Calculated properties

Task: estimate the r2SCAN shifted to the HSE06 gap result for LaSbO4 (P21/c).
Answer: refractive index n (λ → ∞) 1.97, optical permittivity ε_opt 3.89, refractive index at 589 nm 2.01, long-wavelength refractive-index anisotropy 0.044, refractive-index anisotropy at 589 nm 0.044 and Abbe number 36

Q: What does r2SCAN+rVV10 shifted to the HSE06 gap give for GeSb2Se4 (R-3m)?
A: The refractive index n (λ → ∞) is 5.21, the optical permittivity ε_opt is 27.1, the refractive index at 589 nm is 5.76, the long-wavelength refractive-index anisotropy is 0.340, the refractive-index anisotropy at 589 nm is 1.137 and the optical absorption edge at 1 μm⁻¹ (direct transitions only) is 0.79 eV.

Q: What does r2SCAN+rVV10 shifted to the HSE06 gap give for TaCu3Po4 (P-43m)?
A: The refractive index n (λ → ∞) is 3.26, the optical permittivity ε_opt is 10.6, the refractive index at 589 nm is 4.20, the optical absorption edge at 1 μm⁻¹ (direct transitions only) is 1.98 eV, the calculated absorption edge offset above E_g is 0.63 eV and the optical absorption edge at 10 μm⁻¹ (direct transitions only) is 2.29 eV.

Task: estimate the r2SCAN shifted to the HSE06 gap result for Ag3(PF6)Cl2 (C2/m, monoclinic).
Answer: refractive index n (λ → ∞) 1.69, optical permittivity ε_opt 2.86, refractive index at 589 nm 1.72, long-wavelength refractive-index anisotropy 0.075, refractive-index anisotropy at 589 nm 0.082 and Abbe number 40

Task: estimate the r2SCAN shifted to the HSE06 gap result for AgPd(BF4)2 (C2/m, monoclinic).
Answer: refractive index n (λ → ∞) 1.42, optical permittivity ε_opt 2.01, refractive index at 589 nm 1.43, long-wavelength refractive-index anisotropy 0.014, refractive-index anisotropy at 589 nm 0.014 and Abbe number 88

Q: What does r2SCAN+rVV10 shifted to the HSE06 gap give for Ag2HfBr6 (R-3, rhombohedral)?
A: The refractive index n (λ → ∞) is 2.12, the optical permittivity ε_opt is 4.51, the refractive index at 589 nm is 2.22, the long-wavelength refractive-index anisotropy is 0.005, the refractive-index anisotropy at 589 nm is 0.011 and the Abbe number is 15.

Task: estimate the r2SCAN+rVV10 shifted to the HSE06 gap result for GaAlSb2 (R3m, rhombohedral).
Answer: refractive index n (λ → ∞) 3.41, optical permittivity ε_opt 11.6, refractive index at 589 nm 4.16, long-wavelength refractive-index anisotropy 0.023, refractive-index anisotropy at 589 nm 0.016 and optical absorption edge at 1 μm⁻¹ (direct transitions only) 1.13 eV

Q: What does r2SCAN shifted to the HSE06 gap+SOC give for NaSr2NpO6 (P2_1/c, monoclinic)?
A: The refractive index n (λ → ∞) is 1.95, the optical permittivity ε_opt is 3.79, the refractive index at 589 nm is 2.01, the long-wavelength refractive-index anisotropy is 0.020, the refractive-index anisotropy at 589 nm is 0.023 and the Abbe number is 19.

Q: What does r2SCAN shifted to the HSE06 gap give for K4AcPu3O12 (I4/mmm, tetragonal)?
A: The refractive index n (λ → ∞) is 2.09, the optical permittivity ε_opt is 4.37, the refractive index at 589 nm is 2.23, the long-wavelength refractive-index anisotropy is 0.033, the refractive-index anisotropy at 589 nm is 0.006 and the optical absorption edge at 1 μm⁻¹ (direct transitions only) is 2.61 eV.

Q: What does r2SCAN+rVV10 shifted to the HSE06 gap give for Rb2Cd2PdBr8 (C2/m, monoclinic)?
A: The refractive index n (λ → ∞) is 1.97, the optical permittivity ε_opt is 3.88, the refractive index at 589 nm is 2.05, the long-wavelength refractive-index anisotropy is 0.179, the refractive-index anisotropy at 589 nm is 0.231 and the Abbe number is 15.

Q: What does r2SCAN+rVV10 shifted to the HSE06 gap give for magnesium telluride (R-3m, rhombohedral)?
A: The refractive index n (λ → ∞) is 2.31, the optical permittivity ε_opt is 5.35, the refractive index at 589 nm is 2.46, the long-wavelength refractive-index anisotropy is 0.014, the refractive-index anisotropy at 589 nm is 0.012 and the Abbe number is 12.

Q: What does r2SCAN+rVV10 shifted to the HSE06 gap give for C12H12Cl2N4O4Pd (Cc)?
A: The refractive index n (λ → ∞) is 1.88, the optical permittivity ε_opt is 3.53, the refractive index at 589 nm is 1.97, the long-wavelength refractive-index anisotropy is 0.366, the refractive-index anisotropy at 589 nm is 0.476 and the Abbe number is 12.

Task: estimate the r2SCAN shifted to the HSE06 gap result for Cs3PO3F2 (Fmm2, orthorhombic).
Answer: refractive index n (λ → ∞) 1.57, optical permittivity ε_opt 2.47, refractive index at 589 nm 1.58, long-wavelength refractive-index anisotropy 0.007, refractive-index anisotropy at 589 nm 0.008 and Abbe number 72

Q: What does r2SCAN+U shifted to the HSE06 gap give for Ca4Fe3CrO10 (P21/c)?
A: The refractive index n (λ → ∞) is 2.02, the optical permittivity ε_opt is 4.09, the refractive index at 589 nm is 2.09, the long-wavelength refractive-index anisotropy is 0.034, the refractive-index anisotropy at 589 nm is 0.034 and the Abbe number is 18.

Task: estimate the r2SCAN+U shifted to the HSE06 gap result for ZnMn3O7 (R-3, rhombohedral).
Answer: refractive index n (λ → ∞) 2.36, optical permittivity ε_opt 5.55, refractive index at 589 nm 2.48, long-wavelength refractive-index anisotropy 0.319, refractive-index anisotropy at 589 nm 0.369 and Abbe number 14

Task: estimate the r2SCAN+rVV10 shifted to the HSE06 gap result for CsH2Br3 (C2/c, monoclinic).
Answer: refractive index n (λ → ∞) 1.77, optical permittivity ε_opt 3.14, refractive index at 589 nm 1.81, long-wavelength refractive-index anisotropy 0.220, refractive-index anisotropy at 589 nm 0.241 and Abbe number 33

Task: estimate the r2SCAN+rVV10 shifted to the HSE06 gap result for Tl3Ce2PrS6 (C2/m, monoclinic).
Answer: refractive index n (λ → ∞) 2.35, optical permittivity ε_opt 5.52, refractive index at 589 nm 2.45, long-wavelength refractive-index anisotropy 0.001, refractive-index anisotropy at 589 nm 0.009 and optical absorption edge at 1 μm⁻¹ (direct transitions only) 2.80 eV

Task: estimate the r2SCAN+rVV10 shifted to the HSE06 gap result for Cs2NaRhCl6 (Fm-3m).
Answer: refractive index n (λ → ∞) 1.84, optical permittivity ε_opt 3.37, refractive index at 589 nm 1.88, Abbe number 24, optical absorption edge at 1 μm⁻¹ (direct transitions only) 3.46 eV and calculated absorption edge offset above E_g 0.43 eV

Task: estimate the r2SCAN+rVV10 shifted to the HSE06 gap result for Li2SrNpBr8 (P-1).
Answer: refractive index n (λ → ∞) 1.82, optical permittivity ε_opt 3.30, refractive index at 589 nm 1.87, long-wavelength refractive-index anisotropy 0.056, refractive-index anisotropy at 589 nm 0.071 and Abbe number 19

Q: What does r2SCAN+rVV10 shifted to the HSE06 gap give for KPbAcO3 (P21/m)?
A: The refractive index n (λ → ∞) is 2.06, the optical permittivity ε_opt is 4.24, the refractive index at 589 nm is 2.13, the long-wavelength refractive-index anisotropy is 0.101, the refractive-index anisotropy at 589 nm is 0.113 and the Abbe number is 19.

Task: estimate the r2SCAN shifted to the HSE06 gap+SOC result for Rb2AcBiSe4 (P2/m, monoclinic).
Answer: refractive index n (λ → ∞) 2.59, optical permittivity ε_opt 6.71, refractive index at 589 nm 3.16, long-wavelength refractive-index anisotropy 0.258, refractive-index anisotropy at 589 nm 0.642 and optical absorption edge at 1 μm⁻¹ (direct transitions only) 2.10 eV

Task: estimate the r2SCAN+rVV10 shifted to the HSE06 gap result for Ba2CaSe3 (Fddd, orthorhombic).
Answer: refractive index n (λ → ∞) 2.22, optical permittivity ε_opt 4.95, refractive index at 589 nm 2.35, long-wavelength refractive-index anisotropy 0.005, refractive-index anisotropy at 589 nm 0.008 and optical absorption edge at 1 μm⁻¹ (direct transitions only) 3.06 eV

Task: estimate the r2SCAN shifted to the HSE06 gap result for Li4Ho3SbSe8 (R-3m, rhombohedral).
Answer: refractive index n (λ → ∞) 2.73, optical permittivity ε_opt 7.43, refractive index at 589 nm 3.03, long-wavelength refractive-index anisotropy 0.160, refractive-index anisotropy at 589 nm 0.258 and optical absorption edge at 1 μm⁻¹ (direct transitions only) 2.81 eV

Task: estimate the r2SCAN shifted to the HSE06 gap result for K3LiSiO4 (P21/c).
Answer: refractive index n (λ → ∞) 1.58, optical permittivity ε_opt 2.48, refractive index at 589 nm 1.59, long-wavelength refractive-index anisotropy 0.005, refractive-index anisotropy at 589 nm 0.005 and Abbe number 59

Task: estimate the r2SCAN+rVV10 shifted to the HSE06 gap result for thallium gallium ditelluride (I4/mcm, tetragonal).
Answer: refractive index n (λ → ∞) 3.42, optical permittivity ε_opt 11.7, refractive index at 589 nm 4.19, long-wavelength refractive-index anisotropy 0.149, refractive-index anisotropy at 589 nm 0.499 and optical absorption edge at 1 μm⁻¹ (direct transitions only) 1.37 eV

Task: estimate the r2SCAN+rVV10 shifted to the HSE06 gap result for Ba3SbAs (P2_1/c, monoclinic).
Answer: refractive index n (λ → ∞) 2.99, optical permittivity ε_opt 8.92, refractive index at 589 nm 3.54, long-wavelength refractive-index anisotropy 0.162, refractive-index anisotropy at 589 nm 0.209 and optical absorption edge at 1 μm⁻¹ (direct transitions only) 1.31 eV

Task: estimate the r2SCAN+rVV10 shifted to the HSE06 gap result for Na4HgP2 (R-3m).
Answer: refractive index n (λ → ∞) 2.44, optical permittivity ε_opt 5.94, refractive index at 589 nm 2.87, long-wavelength refractive-index anisotropy 0.810, refractive-index anisotropy at 589 nm 1.273 and optical absorption edge at 1 μm⁻¹ (direct transitions only) 2.06 eV

Q: What does r2SCAN shifted to the HSE06 gap give for GaS2BrO8 (C2/m, monoclinic)?
A: The refractive index n (λ → ∞) is 1.66, the optical permittivity ε_opt is 2.77, the refractive index at 589 nm is 1.69, the long-wavelength refractive-index anisotropy is 0.259, the refractive-index anisotropy at 589 nm is 0.288 and the Abbe number is 41.

Task: estimate the r2SCAN+rVV10 shifted to the HSE06 gap result for BaHfBr6 (C2/m, monoclinic).
Answer: refractive index n (λ → ∞) 1.95, optical permittivity ε_opt 3.82, refractive index at 589 nm 2.02, long-wavelength refractive-index anisotropy 0.049, refractive-index anisotropy at 589 nm 0.056 and Abbe number 20

Q: What does r2SCAN+rVV10 shifted to the HSE06 gap give for C7H16N2O9 (P21212)?
A: The refractive index n (λ → ∞) is 1.55, the optical permittivity ε_opt is 2.41, the refractive index at 589 nm is 1.57, the long-wavelength refractive-index anisotropy is 0.186, the refractive-index anisotropy at 589 nm is 0.198 and the Abbe number is 60.

Task: estimate the r2SCAN+rVV10 shifted to the HSE06 gap result for C24H16Cu4N30 (P-1, triclinic).
Answer: refractive index n (λ → ∞) 2.07, optical permittivity ε_opt 4.28, refractive index at 589 nm 2.37, long-wavelength refractive-index anisotropy 0.697, refractive-index anisotropy at 589 nm 0.851 and optical absorption edge at 1 μm⁻¹ (direct transitions only) 2.09 eV

Task: estimate the r2SCAN+U shifted to the HSE06 gap result for Li2WF6 (P4_2/mnm, tetragonal).
Answer: refractive index n (λ → ∞) 1.57, optical permittivity ε_opt 2.45, refractive index at 589 nm 1.59, long-wavelength refractive-index anisotropy 0.021, refractive-index anisotropy at 589 nm 0.028 and optical absorption edge at 1 μm⁻¹ (direct transitions only) 5.90 eV